First-principles data

Within PBE, Ge5SSeTe3 (space group Cm) (uniaxially strained by +1% along [010]) is found to have a d_max from Se to its first coordination shell of 2.706 angstrom and a mean transverse strain ε_trans of -0.322 %.
PtPdSe4 (space group P21/c) (under 0.5 GPa) was studied in rev-vdW-DF2, where its d_max from Se to its first coordination shell equals 2.479 angstrom and its change in cell volume equals -1.692 %.
GeSSe (space group Cc) (uniaxially strained by -3% along [001]) was studied in PBE, where its d_max from Se to its first coordination shell equals 2.397 angstrom and its mean transverse strain ε_trans equals 1.033 %.
Within r2SCAN, PbSe2O5 (space group P21/c) (uniaxially strained by -0.5% along [010]) is found to have a d_max from Se to its first coordination shell of 1.855 angstrom and a mean transverse strain ε_trans of 0.106 %.
Nb2Mo2Se5S (space group Pm) (under biaxial strain of +1.6% in the (001) plane) was studied in PBE, where its d_max from Se to its first coordination shell equals 3.156 angstrom and its out-of-plane strain ε⊥ for the (001) orientation equals -0.565 %.
Cd3ZnSe4 (space group P21) (uniaxially strained by +1.5% along [001]) was studied in r2SCAN, where its d_max from Se to its first coordination shell equals 2.687 angstrom and its mean transverse strain ε_trans equals -0.535 %.
Within PBEsol, La2AuCuSe4 (space group Pma2) (under biaxial strain of -3.6% in the (001) plane) is found to have a d_max from Se to its first coordination shell of 2.964 angstrom and an out-of-plane strain ε⊥ for the (001) orientation of 4.525 %.
Within PBE, Pd3Bi2Se2 (space group C2/m) (under biaxial strain of +2% in the (100) plane) is found to have a d_max from Se to its first coordination shell of 2.489 angstrom and an out-of-plane strain ε⊥ for the (100) orientation of -2.248 %.
Within PBEsol, Li2H6SeSO10 (space group P1) (under biaxial strain of -0.8% in the (010) plane) is found to have a d_max from Se to its first coordination shell of 1.730 angstrom and an out-of-plane strain ε⊥ for the (010) orientation of 0.320 %.
SnSSe (space group C2/m) (uniaxially strained by -2% along [010]) was studied in PBE+D3(BJ), where its d_max from Se to its first coordination shell equals 2.713 angstrom and its mean transverse strain ε_trans equals 0.573 %.
Sb4SeTe5 (space group P1) (under biaxial strain of -0.5% in the (010) plane) was studied in r2SCAN+D3(BJ), where its d_max from Se to its first coordination shell equals 2.847 angstrom and its out-of-plane strain ε⊥ for the (010) orientation equals 0.355 %.
Within LDA, Hg6S2SeTe3 (space group Cm) (-1% biaxial strain in the (001) plane) is found to have a d_max from Se to its first coordination shell of 2.702 angstrom and an out-of-plane strain ε⊥ for the (001) orientation of 1.210 %.
Within PBE, GeSc2SeTe3 (space group Imm2) is found to have a d_max from Se to its first coordination shell of 2.908 angstrom.
Hf3P2Se2S (space group Amm2) (under 6 GPa) was studied in PBE, where its d_max from Se to its first coordination shell equals 2.592 angstrom and its change in cell volume equals -5.677 %.
BaCu2SnSe4 (space group Ama2) (under biaxial strain of -0.8% in the (100) plane) was studied in PBE, where its d_max from Se to its first coordination shell equals 2.612 angstrom.
Within PBE+D3(BJ), W2Mo2S7Se (space group Pm) (under biaxial strain of -1.5% in the (001) plane) is found to have a d_max from Se to its first coordination shell of 2.517 angstrom and an out-of-plane strain ε⊥ for the (001) orientation of 0.808 %.
WMo3S6Se2 (space group Pm) (+0.5% uniaxial strain along [010]) was studied in r2SCAN+D3(BJ), where its d_max from Se to its first coordination shell equals 2.528 angstrom and its mean transverse strain ε_trans equals -0.097 %.
MoTiSe3Te (space group P21/m) (uniaxially strained by +0.5% along [100]) was studied in rev-vdW-DF2, where its d_max from Se to its first coordination shell equals 2.583 angstrom and its mean transverse strain ε_trans equals -0.157 %.
Al2Ga6Te3Se3S2 (space group Pm) (under 6 GPa) was studied in r2SCAN+D3(BJ), where its d_max from Se to its first coordination shell equals 2.474 angstrom and its change in cell volume equals -12.54 %.
MnNiSSe (space group Pmc21) (uniaxially strained by +1% along [100]) was studied in PBEsol, where its d_max from Se to its first coordination shell equals 2.474 angstrom.
TaW2ReSe8 (space group Pmm2) (-1.6% uniaxial strain along [001]) was studied in PBE+D3(BJ), where its d_max from Se to its first coordination shell equals 2.567 angstrom and its mean transverse strain ε_trans equals 0.265 %.
Within PBE+D3(BJ), In2SeS (space group Pm) (-3% uniaxial strain along [100]) is found to have a d_max from Se to its first coordination shell of 2.645 angstrom and a mean transverse strain ε_trans of 0.859 %.
Cd5HgSe6 (space group Cm) (-2.4% uniaxial strain along [100]) was studied in PBEsol, where its d_max from Se to its first coordination shell equals 2.653 angstrom and its mean transverse strain ε_trans equals 0.879 %.
Within PBEsol, Cd4SSe2Te (space group Pmm2) (uniaxially strained by +2% along [010]) is found to have a d_max from Se to its first coordination shell of 2.652 angstrom and a mean transverse strain ε_trans of -0.740 %.